First-principles data

Formula, Symmetry, Case, Method, Remark, Result, experiment
PdGa5, "I4/mcm, #140", "Si dopant on a Ga site (2-fold site), substitution level 1/20", PBEsol, -, electronic density of states near the Fermi level (within about 0.4 eV) 0.248 states/eV per atom, -
Sr2HfZrO6, "P4/mmm, #123", -, PBE+D3(BJ), -, bulk modulus K 161 GPa, -
beta-tin elemental silicon (001), "I41/amd, #141", film thickness 10.5 Å, SCC-DFTB (tight binding), doubtful, γ_surf 0.58 J/m², Si (Fd-3m): surface energy 1.23 J/m² ({111} implied)
HgTl2C2, "P-3m1, #164", -, MS2, -, electronic density of states near the Fermi level (within about 0.4 eV) 0.506 states/eV per atom, -
SnSi4Ge5, Cm, "neutral Si-on-Ge antisite (site 3 of 5), 30-atom cell, from the pure elements", BLYP, doubtful: it includes the strain energy of another functional's geometry, defect formation energy -0.17 eV, -
Ta3NbW2C6, "P-62m, #189", -, PBE, doubtful: it includes the strain energy of another functional's geometry, ΔH_mix relative to TaNbC2 (P-6m2) and TaWC2 (P-6m2) 15.64 meV atom⁻¹, -
Ge2BiSbTe5, Cm, "(010) surface, 6.1 Å film", PBEsol, -, electron affinity 3.79 eV, -
LaLuAl2O6, "Imm2, #44", -, PBEsol, -, "orientationally averaged electronic relative permittivity εr,∞ 4.461; directionally averaged long-wavelength refractive index 2.112", -
BST 50/50, "R3m, #160", "Bi dopant on a Ti site (site 2 of 2), with 12.5% bismuth", PBEsol, doubtful, M_tot per cell 0.406 μB; largest on-site spin moment 0.083 μB, -
RbKBrI, "R3m, #160", "S dopant on a Br site, substitution level 1/7", LDA, -, M_tot per cell 0.998 μB; largest on-site spin moment 0.448 μB, -
SnZnSe2, "R3m, #160", "Bi dopant on a Se site (next to 3 Sn), substitution level 1/14", MACE-MPA-0 (machine-learned potential), doubtful: it includes the strain energy of another functional's geometry, substitutional energy 0.93 eV, -
CoNiSi4, "C2/m, #12", -, PBEsol, -, a 12.51 Å; b lattice parameter 3.770 Å; length of lattice vector c 6.535 Å; mass per unit volume 5.036 g cm⁻³; mean nearest-neighbor separation 2.293 Å; conventional unit-cell parameter β 100.1 °, -
ordered Mg0.5Cd0.5 (110), "Pmma, #51", film thickness 4.1 Å, LDA, -, electronic density of states near the Fermi level (within about 0.2 eV) 0.474 states/eV per atom, -
C2Si, P3m1, "(11-20) surface, 7.4 Å film", PW91, doubtful: it includes the strain energy of another functional's geometry, γ_surf 2.15 J/m², -
HfSnO4, "P21/m, #11", -, LDA, -, ΔEf -2.89 eV atom⁻¹, -
AuAg9In2, "Cmmm, #65", -, PBE, -, electronic density of states near the Fermi level (within about 0.4 eV) 0.293 states/eV per atom, -